Computed values

## ZB ZnO containing 4.17% lithium and 4.17% gallium (cation basis), stress-free, Zn$_{44}$Li$_2$Ga$_2$O$_{48}$ SQS supercell, one configuration
DFT-LDA results
remark: not checked against measurements
unit-cell edge length a: 4.483 angstrom

## cubic (zinc blende) GaN with 18.8 cation% substitutional Be and compensating N vacancies (6.25% of N sites), stress-free, Ga$_{39}$Be$_9$N$_{45}$ SQS supercell, one configuration
r2SCAN+rVV10 results
remark: not checked against measurements
unit-cell edge length a: 4.429 angstrom

## wurtzite-type AlN with boron substituted on 8.33% and yttrium on 8.33% of the cation sites, stress-free, Al$_{40}$B$_4$Y$_4$N$_{48}$ SQS supercell, one configuration
r²SCAN results
remark: not checked against measurements
unit-cell edge length a: 3.142 angstrom
cell length c: 4.955 angstrom

## AlN, layered hexagonal structure, planar layers (constrained), epitaxially strained to the (0001) plane of the wurtzite phase at +1% biaxial strain
DFT-LDA results
remark: not checked against measurements
unit-cell edge length a: 3.119 angstrom
cell length c: 4.298 angstrom

## wurtzite AlN:O with 6.25% anion-site substitution and 2.08% of cation sites vacant for charge compensation, no applied stress or strain, modeled with an Al$_{47}$N$_{45}$O$_3$ cell
GGA-PBEsol results
remark: not checked against measurements
unit-cell edge length a: 3.114 angstrom
cell length c: 4.972 angstrom

## TiO$_2$ crystallized in the anatase phase, (001) film coherently strained by 0% in plane, I41/amd, crystal frame of undistorted anatase with a ≤ b
GGA-PBEsol results
remark: not checked against measurements
unit-cell edge length a: 3.770 angstrom
cell length b: 3.770 angstrom
unit-cell dimension c: 9.553 angstrom
V/f.u.: 33.94 Å^3

## rock salt GaN with Ca on 8.33% of the cation sites and Ge on 8.33% of the cation sites, stress-free, one quasi-random Ga40Ca4Ge4N48 cell
GGA-PBEsol results
remark: not checked against measurements
unit-cell edge length a: 4.278 angstrom

## Y2Ir3Ge5 (space group Ibam), axes c < a < b
r²SCAN results
lattice parameter along the a axis: 10.204 angstrom
b-axis length: 11.705 angstrom
cell length c: 6.009 angstrom